Ca3Cu4Ga4 (100) (space group I-43m, no. 217), thickness t = 11.2 Å; PBEsol; surface energy 1.33 J/m²
Lu2Si2O7 (010) (space group P21/c, no. 14), thickness t = 15.9 Å; HSE06; surface energy 1.09 J/m²
Ti6Al2C (space group Fm-3m), (111) surface, 9.4 Å film; PBEsol; surface energy 2.06 J/m²
Mg5CdS6 (010) (space group C2/m, no. 12), thickness t = 5.5 Å; WC (remark: doubtful: it includes the strain energy of another functional's geometry); surface energy 1.21 J/m²
CaPtSn (10-10) (space group P-62m, no. 189), thickness t = 6.4 Å; AM05 (remark: doubtful: it includes the strain energy of another functional's geometry); surface energy 1.07 J/m²
LaAuZn2Si (010) (space group Imm2, no. 44), thickness t = 12.7 Å; HSE06 (remark: doubtful: it includes the strain energy of another functional's geometry); surface energy 1.17 J/m²
TiAg4 (100) (space group I4/m, no. 87), thickness t = 6.4 Å; vdW-DF-cx (remark: doubtful: it includes the strain energy of another functional's geometry); surface energy 2.01 J/m²
Pt3Ag2 (101) (space group I4/mmm, no. 139), thickness t = 8.3 Å; LDA (remark: doubtful: it includes the strain energy of another functional's geometry); surface energy 1.89 J/m²